DFT results

linear response in PBEsol run on Cr2AlC MAX phase (space group P63/mmc) finished: EPC constant λ = 0.21
linear response in PBEsol run on AlTiMo3N6 (space group No. 182) finished: EPC constant λ = 0.70
linear response in PBEsol run on ThCoSn (space group P-62m) finished: EPC constant λ = 0.17
linear response in PBEsol run on YZrCo4 (space group No. 216) finished: EPC constant λ = 0.32